First-principles data

Calculations on Nb6VGa (space group Pm-3) with DFT (r2SCAN) yield a magnetic moment per atom of 0.14 μB per atom.
With DFT (r2SCAN), we obtain for Pd9In2Te (space group P4/mmm) a V/N of 16.2 Å³/atom.
Calculations on PrMnSi2 (space group Cmcm) with DFT (r2SCAN) yield a ρλ along the worst axis of 58.8 ×10⁻¹⁶ Ω m².
With DFT (r2SCAN), we obtain for Sc2Ni2In (space group Cmmm) an In 5p orbital occupancy per atom of 2.5 and a centre of gravity of the occupied In 5p states with respect to the Fermi energy of -2.46 eV.
Calculations on SrRuF5 (space group C2/c) with DFT (r2SCAN) yield a Ru 4d orbital occupancy per atom of 6.0, a band center ε_4d − E_VBM of occupied Ru states of -2.48 eV, a F 2p orbital occupancy per atom of 5.6 and a band center ε_2p − E_VBM of occupied F states of -5.50 eV.
Calculations on LaAuBi (space group P63/mmc) with r²SCAN+rVV10 yield a ħω_p of 0.99 eV, an RMS Fermi velocity of 5.17 ×10⁵ m/s, a λ × ρ_0 of 277 ×10⁻¹⁶ Ω m², an ω_p,min of 0.83 eV, a ħω_p (max) of 1.06 eV and an electrical resistivity times electron mean free path (ρ·λ) for transport along the best axis of 254 ×10⁻¹⁶ Ω m².
With r²SCAN+rVV10, we obtain for Gd6RhCl10 (space group P-1) a nearest-neighbour Gd–Rh distance of 2.63 Å and a nearest-neighbour Gd–Cl distance of 2.67 Å.
Calculations on La4Ag3Au (space group P4/mmm) with DFT (r2SCAN) yield a La 5d orbital occupancy per atom of 2.2, a centre of gravity of the occupied La 5d states with respect to the Fermi energy of -1.89 eV, a La 4f orbital occupancy per atom of 0.2, a centre of gravity of the occupied La 4f states with respect to the Fermi energy of -1.66 eV, an Ag 4d orbital occupancy per atom of 9.7 and a centre of gravity of the occupied Ag 4d states with respect to the Fermi energy of -5.04 eV.
With DFT (r2SCAN), we obtain for Ca2Ir2Sn (space group Immm) a ρλ along the worst axis of 30.7 ×10⁻¹⁶ Ω m².
Calculations on iridium-193 Mössbauer spectra of SrTaIr2Al (space group I-4m2) with DFT (r2SCAN) yield an isomer shift at Ir nuclei with respect to a metallic Ir absorber of 2.24 mm/s.
Calculations on LiAcNpO5 (space group C2/c) with DFT (r2SCAN) yield a formation energy per atom of -3.17 eV/atom.
Calculations on Na4CdTeO6 (space group C2) with DFT (r2SCAN) yield an electron effective mass m_e* at 3° from c of 0.41 m_e and a m_e* perpendicular to that axis of 0.38 m_e.
With DFT (r2SCAN), we obtain for La2MnO2Se2 (space group Cmc21) an energy above the hull (EAH) of 18 meV per atom, a cohesive energy of 5.82 eV/atom and a D_calc of 5.96 g/cc.
Calculations on Cs2Li2CoO4 (space group P-1) with hybrid DFT (HSE06) yield a computed bandgap energy of 3.25 eV.
Calculations on Co3Pt (space group Cmmm) with DFT (r2SCAN) yield an ε_1 at 633 nm of -8.1 and an imaginary part of the relative permittivity at 633 nm of 23.
With DFT (r2SCAN), we obtain for Ag2Hg7P8Br6 (space group C2/m) a computed direct band gap of 1.08 eV and a computed band gap with SOC of 1.02 eV.